Formula	Space group	Method	Result	observed
Ca$_5$P$_3$O$_{12}$F	#176	RPBE	elastic stiffness coefficient c$_{33}$ 142 GPa; elastic stiffness coefficient c$_{44}$ 33.3 GPa; elastic stiffness coefficient c$_{66}$ 40.0 GPa	C33 = 178 GPa (apatite), C44 = 44.3 GPa (fluorapatite, 298 K), C66 = 49.5 GPa (fluorapatite, sonic velocity)
pyrite-type MnTe$_2$	-	MS2	ΔH$_f$ -0.26 eV/atom	formation enthalpy = -125.6 kJ/mol